Calculated properties

| Formula | System | Functional | Remark | Electric field in the film perpendicular to the interfaces (positive in the polarisation direction) [MV/cm] |
|---|---|---|---|---|
| polar orthorhombic Hf$_{0.5}$Zr$_{0.5}$O$_{2}$(001) thin film (space group Pca2_1) with molybdenum (001) top and bottom electrodes shorted together | 8 cation layers, ordered cation arrangement, mismatch taken up by straining the bcc Mo, abrupt interfaces, no domain walls, P = 0 taken at cubic fluorite | LDA on r²SCAN+rVV10 geometries | not checked against measurements; the electrode is strained by up to 5.6% | 2.3 |
| polar orthorhombic Hf$_{0.5}$Zr$_{0.5}$O$_{2}$(111) thin film (space group Pca2_1) with platinum (111) top and bottom electrodes shorted together | 6 cation planes thick, ordered alloy, fcc Pt strained to fit the film, abrupt single-domain model, polarization counted from cubic fluorite, with Si in place of all the outermost cations at its top interface, polarized away from the top interface | r²SCAN+rVV10 | not checked against measurements; an electrode reconstructed; rough, as the potential in the film isn't linear; the film became distorted at an interface | -7.1 |
| short-circuited TaN(111)/wz-Al$_{0.86}$B$_{0.14}$N(0001)/TaN(111) heterostructure with each electrode terminated by its N plane | film thickness 8 cation layers, ordered zigzag chains of the minor cation, B1-TaN constrained to the film's in-plane lattice, one domain | PBEsol on r²SCAN+rVV10 geometries | not checked against measurements; an electrode reconstructed; an interface reacted | 3.6 |
| a shorted capacitor of polar (Pca21) Hf0.5Zr0.5O2 (001) between W(110) electrodes | 8 cation planes thick, ordered alloy, bcc W strained to fit the film, abrupt single-domain model, polarization counted from cubic fluorite, with Ti in place of the metal of the electrode's first plane at its top interface, polarized toward the top interface | TASK on r²SCAN+rVV10 geometries | not checked against measurements; a band edge is near the Fermi level in r2SCAN+rVV10, so carriers may spill into the film | -7.7 |
| polar Pca2_1 ZrO$_{2}$(001) slab between the (110) faces of two tungsten electrodes shorted together | 8 cation planes thick, bcc W strained to fit the film, abrupt single-domain model, polarization counted from cubic fluorite, with 1 O removed for each outermost cation at its top interface, polarized away from the top interface | TASK on r²SCAN+rVV10 geometries | not checked against measurements | 3.9 |
| short-circuited TiN(111)/Pca2_1-Hf$_{0.5}$Zr$_{0.5}$O$_{2}$(001)/TiN(111) heterostructure with each electrode terminated by its N plane | 8 cation planes thick, ordered alloy, rock-salt TiN strained to fit the film, abrupt single-domain model, polarization counted from cubic fluorite, with 1 O added for each outermost cation at its top interface, polarized away from the top interface | r²SCAN+rVV10 | not checked against measurements; an electrode reconstructed; sensitive to spin | 3.3 |
| polar o-phase (Pca21) HfO$_{2}$ (001) layer between two grounded Co-terminated CoSi$_{2}$ (001) contacts | 8 cation layers thick, fluorite-type CoSi$_{2}$ strained to match the film, abrupt interfaces, single domain, polarization relative to cubic fluorite | LDA on r²SCAN+rVV10 geometries | not checked against measurements; the electrode is strained by up to 5.6% | 8.7 |
| shorted Al$_{0.86}$Sc$_{0.14}$N thin-film capacitor (wurtzite structure, (0001) orientation) with MoN(0001) electrodes terminated by molybdenum | film thickness: 8 cation planes, alloy order: zigzag minority-cation chains, electrodes: NiAs-type MoN strained to the film, interfaces: abrupt, single domain | r²SCAN+rVV10 | not checked against measurements | 3.4 |